crystal	system	theory	remark	result
polar o-phase (Pca21) Hf₀.₅Zr₀.₅O₂ (001) film with 4 layers of metal ions and vacuum on both sides	polar along c, Hf and Zr ordered in alternate layers, positive face with 2 adsorbed H₂O minus 1 H⁺, negative face with 2 adsorbed H₂O plus 1 H⁺, all per 26 Å²	r2SCAN+rVV10	not checked against measurements	mean QTAIM charge of the cations in cation plane 1 from the surface at the positive end of the polarization 2.68 e; mean QTAIM charge of the cations in cation plane 2 from the surface at the positive end of the polarization 2.67 e; mean QTAIM charge of the cations in cation plane 3 from the surface at the positive end of the polarization 2.67 e; mean QTAIM charge of the cations in cation plane 4 from the surface at the positive end of the polarization 2.68 e
unsupported (100) nanosheet comprising 6 cationic layers of m-ZrO₂ (P21/c)	1 O replaced by NH on each surface per 28 Å² cell	r2SCAN+rVV10	not checked against measurements	layer-averaged cation Bader charge (cation layer 1 from the surface, mean of top and bottom) 2.53 e; layer-averaged cation Bader charge (cation layer 2 from the surface, mean of top and bottom) 2.62 e; layer-averaged cation Bader charge (cation layer 3 from the surface, mean of top and bottom) 2.67 e
polar o-phase (Pca21) HfO₂ (001) film with 6 layers of metal ions and vacuum on both sides	spontaneous polarization along c, positive termination gains 1 F⁻ and negative termination gains 1 H⁺, both per 26 Å²	r2SCAN+rVV10	not checked against measurements	mean QTAIM charge of the cations in cation plane 1 from the surface at the positive end of the polarization 2.63 e; mean QTAIM charge of the cations in cation plane 2 from the surface at the positive end of the polarization 2.66 e; mean QTAIM charge of the cations in cation plane 3 from the surface at the positive end of the polarization 2.66 e; mean QTAIM charge of the cations in cation plane 4 from the surface at the positive end of the polarization 2.66 e; mean QTAIM charge of the cations in cation plane 5 from the surface at the positive end of the polarization 2.66 e; mean QTAIM charge of the cations in cation plane 6 from the surface at the positive end of the polarization 2.62 e